Simulation summary

PBEsol ΔSCF on r²SCAN+rVV10 geometries gives a surface Zr atom (bonded to 6 O, and to S of the adsorbate; 1.3 Å below the adsorbate-free surface's top heavy atom) beside intact adsorbed BuSH on hydroxylated m-ZrO2(-111) slab with 4.5 bridge-bonded OH per nm² of surface (coverage 0.75 × 10¹⁴ cm⁻²) (remark: its lab check passed, but had no case like this; at best metastable, as a reacted form is lower; a bond of the surface opens; less sure for a transition metal in a compound) a core-level Zr 3d5/2 binding-energy shift (relative to the substrate's own line) of 0.13 eV.